DFT results

## OH on an unpassivated rutile TiO2(110) surface, associative (non-dissociative) adsorption at 0.87 nm⁻²
HSE06-D3//r2SCAN+rVV10 results
remark: not checked against measurements; the program warned about an electronic state; a self-trapped state could be lower; the gap nearly closes, so it's sensitive to the cell and method; depends on the slab's thickness; a bond of the surface opens
adsorption energy (negative if bound): -0.54 eV

## a single H adatom on W(110)
transition-state theory on RPBE with r2SCAN+rVV10's prefactor results
remark: the same calculation in r2SCAN+rVV10 missed its lab check on barriers; only a scale, as the barrier is under 3 kT
rate per path of hopping in the easiest direction (25 °C): 1e+12 s⁻¹
rate per path of hopping in the easiest direction (100 °C): 1.7e+12 s⁻¹
rate per path of hopping in the easiest direction (250 °C): 3.3e+12 s⁻¹
rate per path of hopping in the easiest direction (400 °C): 4.6e+12 s⁻¹

## Ni adatom on a free-standing 1T-ZrS2 monolayer containing a single top-layer S vacancy, adsorption from the upper side, relaxed
r2SCAN+rVV10 results
remark: this method missed its lab check
height above the sheet's mid-plane: 1.61 Å

## diamond-cubic germanium, Al on a lattice site adjacent to N on a lattice site (Al_Ge–N_Ge), at the experimental lattice parameters, charge state -2
r²SCAN results
remark: such values missed their lab check; one k-point can split like atoms by about 0.3 eV
initial-state Ge 2p binding-energy shift from the perfect crystal (mean over 2 atoms 4.0 Å from the defect's centre): -0.23 eV
initial-state Ge 2p binding-energy shift from the perfect crystal (mean over 2 atoms 4.6 Å from the defect's centre, the lower in value of 2 sorts there): -0.65 eV
initial-state Ge 2p binding-energy shift from the perfect crystal (mean over 2 atoms 4.6 Å from the defect's centre, the higher in value of 2 sorts there): -0.51 eV
initial-state Ge 2p binding-energy shift from the perfect crystal (mean over 2 atoms 4.7 Å from the defect's centre): -0.22 eV

## C DB backed by three Si atoms near the interface of SiO2 with the polar faces of 4H-SiC, interface model 3, interface 2 (SiO2 on the carbon face, (000-1), of 4H-SiC), 1.0 Å into the 4H-SiC
HSE06 results
remark: one site in one model; this method failed its lab check
effective correlation energy U (charge 0): 2.01 eV

## 0.5 point of the 1/3[1-100] slip path on (0001) in random hcp Ru0.917Ti0.083, no segregation
r²SCAN results
remark: rough
expansion normal to the fault: 0.09 Å

## reaction Ni(Cp)* → Ni(cyclo[CCHCHCHCH])* + H* on Al/Ni-terminated NiAl(110)
rev-vdW-DF2 results
remark: this method missed its lab check
activation barrier from the adsorbed reactant: 1.90 eV

## an isolated pair of neutral F and K atoms, lowest electronic state found, relative to the separate atoms
scalar-relativistic MP2 results
remark: not checked against measurements
interaction energy (0.4 Å apart): 814.0 eV
interaction energy (0.45 Å apart): 615.5 eV
interaction energy (0.5 Å apart): 465.9 eV
interaction energy (0.6 Å apart): 258.6 eV
interaction energy (0.7 Å apart): 144.8 eV
interaction energy (0.8 Å apart): 83.81 eV

## bimolecular oxidative-addition reaction between RhH(CO)3(g) and SiH2Cl2(g) producing RhH(SiH2Cl)Cl(CO)3(g)
PW6B95-D3(BJ)//ωB97X-D3(BJ) results
remark: the same calculation in ωB97M-V missed its lab check on transition metals' reaction enthalpies
reaction enthalpy at 298 K: 12.5 kJ/mol

## amorphous 3:2:1 indium-gallium-zinc oxide, O atom (bonded to 2 In and 1 Ga; 2.77 Å from the defect) at interstitial H (charge -1; as H on metal; nearest metals Zn at 1.8 Å, In at 1.9 Å, Ga at 2.9 Å, Zn at 3.1 Å and In at 3.1 Å)
HSE06 on r2SCAN geometries results
remark: such values missed their lab check; a learned potential made the glass; usually not the lowest form at this charge
quadrupole coupling C_Q of ¹⁷O: 5.25 MHz

## Mo (Im-3m), H-N pair (interstitial H and interstitial N), 108-site supercell, 3.56 Å apart, sharing 1 host neighbour, H beside 4 Mo, N beside 6 Mo
PBEsol on rescaled r2SCAN geometries results
remark: not checked against measurements; the interaction reaches far, so further shells and periodic images may matter
binding energy (positive if they attract): 0.072 eV

## gas-phase dissociative electron attachment e⁻ + MeOCH2CH2OMe → CH3OCH2CH2 + OCH3⁻, parent molecule: 1,2-dimethoxyethane
PBE0-D3(BJ)//ωB97X-D3(BJ) results
remark: not checked against measurements
thermochemical threshold energy at 0 K: 1.99 eV

## interstitial H in the near-interface region of a pseudomorphic Al0.25Ga0.75As/GaAs(001) heterostructure, 5.6 Å into the Al0.25Ga0.75As from interface 1, bonded to 1 As + 1 Ga at charge +1, bonded to 1 Al at charge -1
r²SCAN results
remark: one site in one model; the same calculation in HSE06 missed its lab check
effective correlation energy U (charge 0): -0.86 eV

## α-cristobalite SiO2(101) with 4.9 Q³ silanols/nm², Hf atom (in C6H20Hf2N3O3; bonded to 3 O, and to 2 O of the surface) of the adsorbed product of the step Hf-O-H* + Hf(NMe2)4 → Hf-O-Hf(NMe2)3* + HNMe2 (earlier: HfCl4 binds at O-H and loses Cl as HCl, then H2O replaces the grafted group's Cl with OH, releasing HCl (three times)), surface coverage 0.61 nm⁻²
PBEsol ΔSCF on r2SCAN+rVV10 geometries results
remark: not checked against measurements; the product may have lower forms; less sure, as electrons probably drifted into a level that the hole pulls down; less sure for a transition metal in a compound
core-level Hf 4f7/2 binding-energy shift (relative to Hf bonded to 4 N in gaseous Hf(NMe2)4): 2.14 eV

## an isolated pair of neutral Rb and Sr atoms, lowest electronic state found, relative to the separate atoms
scalar-relativistic MP2 results
remark: not checked against measurements
interaction energy (2.4 Å apart): 3.687 eV
interaction energy (2.6 Å apart): 2.584 eV
interaction energy (2.8 Å apart): 1.841 eV
interaction energy (3 Å apart): 1.292 eV
interaction energy (3.25 Å apart): 0.787 eV
interaction energy (3.5 Å apart): 0.446 eV

## reaction BCl3(NH3)(g) + e⁻ → BCl3⁺(g) + NH3(g) + 2e⁻
PBE0-D3(BJ)//ωB97X-D3(BJ) results
remark: not checked against measurements
thermochemical threshold energy at 0 K: 12.27 eV

## gaseous Al(CH3CH(CH3)O)I2, at 10 Pa with 100 Pa N2 as the bath gas
unimolecular rate theory on ωB97M(2)//PBE0-D3(BJ) results
remark: the same calculation in ωB97M-V missed its lab check on main-group rates
log10 of the total one-step unimolecular decomposition rate in s⁻¹ (100 °C): -6.3
log10 of the total one-step unimolecular decomposition rate in s⁻¹ (200 °C): -1.2
log10 of the total one-step unimolecular decomposition rate in s⁻¹ (300 °C): 1.4
log10 of the total one-step unimolecular decomposition rate in s⁻¹ (400 °C): 3.1
temperature at which the total one-step unimolecular decomposition rate reaches 0.01 s⁻¹: 180 °C

## 4-atom Cu cluster on the Cu(100) surface, most stable isomer lying flat on the surface
r2SCAN+rVV10 results
shortest Cu-Cu distance within the cluster: 2.46 Å
shortest distance to a surface Cu atom: 2.40 Å
net Bader charge on the cluster: -0.07 e
net Hirshfeld spin moment on the cluster: 0.0 μB
adhesion energy against the free cluster frozen in this shape (positive if bound): 9.31 eV

## aluminum silicate model compound Si(OH)3-OAl(OH)2(H2O) undergoing Si–O cleavage by HF2⁻ in aqueous medium, microsolvated by 3 extra waters, 1 mol/L etchant, associative route
PBE0-D3(BJ)/SMD//B3LYP-D4 results
remark: this method missed its lab check; the change with temperature is unreliable; the metal has fewer neighbors than in many solids, so may react far more easily than its film; the metal may hold too few waters; forms with a further bridge, which can be much lower, were left out
log10 of the Eyring rate per bond in s⁻¹ (80 °C, 1 mol/L of etchant): 4.3

## H2O2* dissociation to 2 OH* on the Rh(111) surface covered with 6.0 CH3C per nm², lateral cell area: 1.01 nm²
harmonic transition-state theory on rev-vdW-DF2 results
remark: this method missed its lab check on clean surfaces' barriers; any barrier to entering the layer is left out
log10 of the reaction probability per collision from the gas (300 °C, if the layer doesn't block it): 0.0

## Cu3Au-type ZnPt3
optB88-vdW//rev-vdW-DF2 results
remark: not checked against measurements
harmonic free energy of formation at 200 °C: -0.314 eV/atom
harmonic free energy of formation at 300 °C: -0.313 eV/atom
harmonic free energy of formation at 400 °C: -0.312 eV/atom

## single gas-phase pair of neutral Hf and Au atoms, state: lowest found, energy reference: free atoms
scalar-relativistic r2SCAN results
remark: not checked against measurements; lacks spin-orbit coupling, which matters here
interaction energy (1.1 Å apart): 183.1 eV
interaction energy (1.2 Å apart): 114.4 eV
interaction energy (1.3 Å apart): 71.97 eV
interaction energy (1.4 Å apart): 45.11 eV
interaction energy (1.5 Å apart): 27.97 eV
interaction energy (1.6 Å apart): 16.95 eV

## Ir_3/1T-HfS2 (monolayer), lowest-energy motif found, surface reactions not excluded
PBEsol results
remark: the same calculation in r2SCAN+rVV10 missed its lab check; it reacts with the surface, and a lower structure may well be missing
binding energy per atom against isolated adatoms (positive if bound): 1.16 eV
energy per atom relative to the bulk metal: 1.07 eV
binding energy per atom against free atoms (positive if bound): 7.31 eV

## amorphous indium gallium oxide with an atomic In:Ga ratio of 3:1, O atom (bonded to 3 In; to 4 In without the defect; 3.50 Å from the defect) at an O vacancy (charge +2; the missing O was bonded to 2 In and 1 Ga; nearest metals In at 2.4 Å, In at 2.5 Å, Ga at 3.0 Å, In at 3.2 Å and Ga at 3.4 Å)
r²SCAN results
remark: not checked against measurements; a learned potential made the glass; without the cell's charged background, about 0.2 eV higher per unit of positive charge; with the core hole its sign may differ
initial-state O 1s binding-energy shift (relative to its element's mean in the defect-free film): -0.09 eV
initial-state O 1s binding-energy shift (relative to the same atom without the defect): 0.12 eV

## rutile TiO2 with 1 Mg for Ti and 2 interstitial H in 8 formula units, lowest arrangement found, stress-free, space group Cm, the ideal rutile cell's axes a ≤ b, single domain at 0 K and fixed strain
PBEsol results
remark: the same calculation in r2SCAN+rVV10 missed its lab check; undoped rutile TiO2 comes out much too soft
lowest principal static permittivity: 38.4
middle principal static permittivity: 45.3
highest principal static permittivity: 102

## amorphous 1:4:1 indium-gallium-zinc oxide, O atom (bonded to 4 Ga; 3.11 Å from the defect) at an O vacancy holding two H (charge +2; as one H on metal and a hydroxyl; the missing O was bonded to 3 Ga; nearest metals Ga at 1.8 Å, Ga at 2.4 Å, Ga at 2.8 Å, Ga at 2.9 Å and Ga at 3.1 Å)
r²SCAN results
remark: not checked against measurements; a learned potential made the glass; without the cell's charged background, about 0.2 eV higher per unit of positive charge; with the core hole its sign may differ
initial-state O 1s binding-energy shift (relative to its element's mean in the defect-free film): 0.44 eV
initial-state O 1s binding-energy shift (relative to the same atom without the defect): 0.32 eV

## monoclinic hafnium oxide, N at an interstitial site (N_i), at the chemical-potential limit giving the lowest formation energy, Δμ(N) = -1.03 eV (elemental reference)
r2SCAN with HSE06 band edges results
remark: a lower state may be missing; the guest may have taken a host atom's site; not checked against measurements
formation energy with Fermi level at valence band top (charge -3): 15.08 eV

## gaseous Al(C5H6ClO2)3 (C5H6ClO2 has SMILES CC(=O)C(Cl)=C(C)[O-]), from the crystal with space group C2/c, 2 formula units per primitive cell
rev-vdW-DF2 results
dipole moment: 0.20 D
mean Al-O bond length: 1.889 Å

## O adsorbed on clean TiN(100), coverage 2.8 nm⁻², A = 0.71 nm² per surface cell
r2SCAN+rVV10 results
remark: a rebuilt layer, which a real surface needn't reach
mean Bader charge before the modification (surface Ti bonded to 1 O of the added atoms): 1.84 e
mean Bader charge after the modification (surface Ti bonded to 1 O of the added atoms): 2.00 e
mean length of the intact back bonds to N before the modification (surface Ti bonded to 1 O of the added atoms): 2.118 Å
mean length of the intact back bonds to N after the modification (surface Ti bonded to 1 O of the added atoms): 2.198 Å

## Ir(111) with 3.9 Cl per nm² on its terrace, etch step *IrCl3 + *Cl → IrCl4(g) (the Ir is an adatom, and takes Cl from the terrace), 1.02 nm² cell
rev-vdW-DF2//r2SCAN+rVV10 results
remark: not checked against measurements
reaction energy (to the adsorbed products, before desorption): 0.31 eV
reaction energy (to the adsorbed product in its lowest form found): -0.11 eV

## amorphous Al2O3 with a surface OH density of 7.2 nm⁻², surface O atom (bonded to 3 Al; accepting an H bond from O; 3.0 Å below the adsorbate-free surface's top heavy atom) beside intact adsorbed BH3, surface coverage 0.90 nm⁻²
r2SCAN ΔSCF on r2SCAN+rVV10 geometries results
remark: its lab check passed, but had no case like this; one small patch, and a learned potential made the glass; the surface is metastable, as it has a lower form; a bond of the surface opens
core-level O 1s binding energy (from the vacuum level of the adsorbate-free surface, calibrated to one measured line): 535.95 eV
core-level O 1s binding-energy shift (relative to the substrate's own line): -0.08 eV
initial-state part of the O 1s shift (relative to the substrate's own line): -0.20 eV
final-state (screening) part of the O 1s shift (relative to the substrate's own line): 0.12 eV

## gas-phase reaction Hf(NiPr2)(OMe)3 → Hf(NHiPr)(OMe)3 + propene
PBE0-D3(BJ) results
remark: not checked against measurements
reaction enthalpy at 298 K: 76.8 kJ/mol
reaction entropy at 298 K and 1 bar: 199 J/(mol K)